Simulation summary

Within HSE06 on r2SCAN geometries, an In atom (bonded to 6 O at 2.15 to 2.27 Å) in low-density amorphous structure of InGaZnO4 at 4.75 grams per cubic centimetre (quenched structure 1, no defects) (remark: such values missed their lab check, which had only other elements; a learned potential made the glass) is found to have a ¹¹⁵In NMR quadrupolar coupling parameter C_Q of 168 MHz.
The hydrogen–hydrogen complex (H_{i}–H_{i}) in monoclinic ZrO2 (net charge 0 e) was studied in r2SCAN, where its Zr Bader charge (one atom, 2.8 Å from the defect center) equals 2.66 e, its O Bader charge (one atom, 2.9 Å from the defect center) equals -1.36 e, its Zr Bader charge (one atom, 3.0 Å from the defect center) equals 2.65 e, its O Bader charge (one atom, 3.2 Å from the defect center) equals -1.36 e, its mean Bader charge on 2 Zr atoms at 3.2 Å from the defect centre equals 2.66 e and its Zr Bader charge (one atom, 3.7 Å from the defect center) equals 2.65 e.
Within ωB97M-V/SMD//B3LYP-D4, aqueous-phase silicon–oxygen bond scission by HF2⁻ in silicon oxynitride modeled as the Si(NH2)(OH)2-OSiH3 cluster (associative pathway, 3 additional explicit waters, etchant concentration 1 mol/L) (remark: this method missed its lab check) is found to have a ΔE_elec of the reactant complex vs. separated reactants of -61.6 kJ/mol, a TS1 electronic energy relative to the free reactants (Si-F bond forms) of -43.8 kJ/mol, a first-intermediate (adduct) electronic energy relative to the free reactants of -111.2 kJ/mol, a relative electronic energy of TS2 (Si–F bond forming, separated reactants = 0) of -61.0 kJ/mol, an electronic energy change on forming the second intermediate (an adduct) from the isolated reactants of -108.0 kJ/mol and a TS3 electronic energy (Si-O bond breaks, vs. free reactants) of -51.3 kJ/mol.
Within ωB97M-V/SMD//B3LYP-D4, the splitting of Si(OH)3-OH at its Si-O bond by HF with water as the solvent (1 further explicit water, etchant at 1 mol/L, associative path) (remark: this method missed its lab check) is found to have a free energy of the pre-reaction complex with respect to the isolated reactants at 25 °C of 22.5 kJ/mol, a Gibbs free energy of the first transition state (Si-F bond formation and 2 H transfers) relative to the separated reactants at 25 °C of 77.8 kJ/mol, a free energy ΔG of the reaction intermediate referenced to infinitely separated reactants (adduct, 25 °C) of 18.5 kJ/mol, a free energy of the second transition state (Si–O bond breaking) relative to the isolated reactants at 25 °C of 18.7 kJ/mol and a relative free energy of the product complex (PC) at 25 °C, with the sum of the isolated reactants set to zero of -8.7 kJ/mol.
The reaction O-[C3H9Si]* + Mo(NtBu)2(NMe2)2 → O-Mo(NtBu)2(NMe2)* + [C3H9Si]NMe2 (Mo(NtBu)2(NMe2)2 = bis(tert-butylimido)bis(dimethylamido)molybdenum) at a full inhibitor layer of (dimethylamino)trimethylsilane (bound by SiMe3(NMe2) + H* → SiC3H9* + C2H7N; 2.8 per nm²), less one molecule per cell, on non-crystalline SiO2 with 4.1 surface OH groups per square nanometer (surface cell area 1.45 nm²) was studied in optB88-vdW//r2SCAN+rVV10 (remark: not checked against measurements; an unconfirmed saddle; one patch of a glass that a learned potential made; the slab has a lower form), where its apparent barrier (transition state vs. separated reactants) equals 1.19 eV and its E_a from the adsorbed state equals 2.24 eV.
perovskite (SrTiO3)_8 containing 4 substitutional Ca at Sr positions (one quasi-random cell, (001) film at -3% biaxial strain, space group P42mc, pseudocubic axes a ≤ b) was studied in PBEsol on r2SCAN+rVV10 geometries (remark: not checked against measurements; for one orientation of the dopants), where its mean Z*_aa(Sr) equals 2.42 e, its ⟨Z*_bb⟩ of Sr equals 2.42 e, its mean Sr Born charge Z* parallel to the c axis equals 2.82 e, its mean Z*_aa(Ca) equals 2.57 e, its ⟨Z*_bb⟩ of Ca equals 2.57 e and its mean Ca Born charge Z* parallel to the c axis equals 2.56 e.
Within r2SCAN+rVV10, the etch step (*Si)3SiH + HF(g) → (*Si)3SiF + H2(g) (HF replacing H) on mono-H-terminated Si(111), one H per top-layer Si (1.15 nm² supercell) is found to have a d(Si–F) of the new bond in the product of 1.62 Å.
a single Cu adatom on one layer of pseudomorphic Co on Ru(0001) was studied in transition-state theory on r2SCAN+rVV10 with PBEsol's prefactor (remark: not checked against measurements; a lower site may have been missed; the program warned about an electronic state; the added element's arrangement is assumed), where its hopping rate per path in the easiest direction at 25 °C equals 3.1e+10 s⁻¹ and its hopping rate per path in the easiest direction at 100 °C equals 7.3e+10 s⁻¹.
The reaction [C5H7O2]* + MoO2Br2 → Br* + [C5H7O2]MoO2Br at a full inhibitor layer of acetylacetone (enol) (bound by Hacac + NH2* → C5H7O2* + NH3; 3.4 per nm²), less one molecule per cell, on amorphous Si3N4 with surface densities of 4.3 NH2 and 4.3 NH per nm² (surface cell area 1.16 nm²) was studied in HSE06-D3(BJ)//r2SCAN+rVV10 (remark: not checked against measurements; its edge-sharing tetrahedra may be unusually reactive; one patch of a glass that a learned potential made; the slab has a lower form), where its apparent barrier (transition state vs. separated reactants) equals 1.69 eV, its E_a from the adsorbed state equals 2.67 eV, its reaction energy from the separated reactants to the adsorbed products equals 0.24 eV and its overall reaction energy, separated reactants to separated products equals 0.17 eV.
Within transition-state theory on r2SCAN+rVV10, the reaction O-H* + ZrCl4 → O-ZrCl3* + HCl (first ligand exchange) on non-crystalline HfO2 with 6.7 surface OH per nm² (1.19 nm² supercell) (remark: this method missed its lab check on barriers; one patch of a glass that a learned potential made; the saddle may be that of another motion) is found to have a base-10 logarithm of the rate constant (s⁻¹) at 100 °C, with the adsorbed state as the initial state of -2.9, a base-10 logarithm of the rate constant (s⁻¹) at 200 °C, with the adsorbed state as the initial state of 0.6, a base-10 logarithm of the rate constant (s⁻¹) at 300 °C, with the adsorbed state as the initial state of 3.0 and a base-10 logarithm of the rate constant (s⁻¹) at 400 °C, with the adsorbed state as the initial state of 4.6.
the elementary step CH2CC* + O* → CHCC* + OH* on W(110) was studied in harmonic transition-state theory on r2SCAN+rVV10//rev-vdW-DF2 (remark: the same calculation in rev-vdW-DF2 missed its lab check on barriers), where its base-10 logarithm of the per-site forward rate constant in s⁻¹ at 200 °C and unit coverages equals -5.1, its base-10 logarithm of the per-site forward rate constant in s⁻¹ at 300 °C and unit coverages equals -2.0, its base-10 logarithm of the per-site forward rate constant in s⁻¹ at 400 °C and unit coverages equals 0.2 and its log10 k_b (s⁻¹ per site, unit coverages) at 300 °C equals 6.0.
Within r2SCAN, LaPdHg [P-62m, hexagonal] (r2SCAN lattice parameters and atomic positions) is found to have a G/A (ballistic) across (0001) of 0.533 ×10¹⁵ S/m², a G/A (ballistic) across (10-10) of 0.351 ×10¹⁵ S/m², a G/A (ballistic) across (11-20) of 0.353 ×10¹⁵ S/m² and a G/A (ballistic) across (10-11) of 0.507 ×10¹⁵ S/m².
Within RPBE ΔSCF on r2SCAN+rVV10 geometries, an N atom (in C9H24HfN3; bonded to 2 C and Hf, and to Ti of the surface; one of 2 alike) of the adsorbed product of the step Hf(NEtMe)4 → Hf(NEtMe)3* + NEtMe* on clean (100)-oriented TiN surface (at a coverage of 0.86/nm²) (remark: its lab check passed, but had no case like this; the product may have lower forms; the hole is probably overscreened in this small cell) is found to have a N 1s BE (vs. E_F, one-point calibration to experiment) of 399.30 eV and a N 1s binding energy shift relative to the substrate peak of 2.09 eV.
Within LDA, ZrO2:Co (Pca2₁, 3.12% cation-site substitution, 1.56% of O sites vacant for charge balance) (σ = 0, Zr31CoO63 SQS (one configuration), monodomain, direction 1 = longest axis, direction 3 = +P defined from the fluorite structure) (remark: not checked against measurements; the gap is narrow, which makes responses unsure) is found to have a piezoelectric stress coefficient e33 of -1.75 C/m2, a piezoelectric stress coefficient e31 of -1.17 C/m2, a piezoelectric stress coefficient e32 of -1.82 C/m2, a piezoelectric stress coefficient e15 of -0.18 C/m2 and a piezoelectric stress coefficient e24 of 0.75 C/m2.
Within rev-vdW-DF2, the decomposition of surface-bound CH3NHCH to surface-bound CH3NHC and hydrogen adatom on Rh(111) (remark: this method missed its lab check) is found to have a barrier height from the adsorbed reactant to the transition state of 0.50 eV.
Within r2SCAN+rVV10, polar orthorhombic (Pca21) ZrO2 with Y on 6.25% of the cation sites and Ta on 6.25% of the cation sites ((001) film at 0% biaxial strain, one quasi-random Zr28Y2Ta2O64 cell, uniform polarization reversal with oxygen crossing the cation planes, through Pbcm) is found to have a volume per cation at the transition state of 33.25 Å^3 and a calculated band gap (at the transition state) of 4.2 eV.